| compound | case | theory | remark | surface reaction energy ΔE, each adsorbate in its own cell [eV] |
|---|---|---|---|---|
| the reaction Ru(hfac)2(CO)* → Ru(hfac)2* + CO* on Ru(0001) | hfac: hexafluoroacetylacetonate | RPBE//rev-vdW-DF2 | this method puts whole depositions too far uphill | -0.34 |
| CH₃* dissociation to CH₂* + H* at the (111) surface of molybdenum | - | rev-vdW-DF2 | not checked against measurements | -0.08 |